Calculated properties

Task: estimate the r2SCAN result for Ti3Ir2In3 (space group P-62m).
Answer: bulk resistivity times mean free path along the axis where the product is largest 55.9 ×10⁻¹⁶ Ω m²

Task: estimate the r2SCAN result for Hf₂Rh₅AlB₂ (space group P4/mbm, no. 127).
Answer: bulk resistivity times mean free path along the axis where the product is largest 47.2 ×10⁻¹⁶ Ω m²